orthorhombic Sc<sub>2</sub>ZrTc [Cmcm, No. 63]
functional: r²SCAN
mass per unit volume: 5.48 g/cc
energy above the lowest-energy combination of other phases: 32 meV atom⁻¹
cohesive energy E<sub>c</sub>: 5.17 eV atom⁻¹
density of states at the Fermi level: 0.70 per eV per atom

LiNbFe2P2 [Pmma]
functional: r²SCAN
energy above the lowest-energy combination of other phases: 50 meV atom⁻¹
density of states at the Fermi level: 0.41 per eV per atom

tetragonal SrSnSe<sub>2</sub> (111) [P4/mmm, No. 123]
functional: r²SCAN+rVV10
surface energy σ: 0.5 J/m²

orthorhombic AuAl<sub>2</sub>TiS<sub>5</sub> [Pmmm, No. 47]
functional: r²SCAN+rVV10
formation enthalpy: -1.0 eV atom⁻¹

tetragonal Ti<sub>4</sub>Cr<sub>2</sub>AlSn [P-4m2, No. 115], element: Al, hole: whole
functional: r²SCAN, with a whole hole
remark: may be 1 to 2 eV off in a magnet with no gap
first inflection point of the Al K-edge with a full core hole: 1559.4 eV
position of the lowest-energy peak in the aluminum K-edge X-ray absorption spectrum calculated with a full 1s core hole: 1565.6 eV
Al K-edge XAS energy at maximum intensity, E<sub>max</sub> (FCH): 1565.6 eV

monoclinic Sc<sub>2</sub>SbTe<sub>3</sub> [Cm, No. 8]
functional: r²SCAN+rVV10
atomic volume: 30 Å³ per atom

Mn3Hg [P-4m2]
functional: r²SCAN
atomic volume: 17 Å³ per atom

monoclinic Mg<sub>3</sub>GeO<sub>5</sub> [P2<sub>1</sub>/m, No. 11]
functional: r²SCAN
formation enthalpy: -2.6 eV atom⁻¹

monoclinic MnRu<sub>2</sub>Se<sub>5</sub> [P2<sub>1</sub>, No. 4]
functional: r²SCAN+rVV10
calculated minimum direct energy gap: 0.58 eV

orthorhombic CrVTe<sub>4</sub> [Pmn2<sub>1</sub>, No. 31]
functional: r²SCAN+rVV10
formation enthalpy: -0.4 eV atom⁻¹

AsS2 [P21], (12-1) surface
functional: r²SCAN+rVV10
surface energy σ: 0.2 J/m²

trigonal Hf<sub>4</sub>Fe<sub>7</sub>Co [P-3m1, No. 164]
functional: r²SCAN with spin-orbit coupling in second variation
r2SCAN m<sub>orb</sub> at the site with the largest local moment: 0.058 μB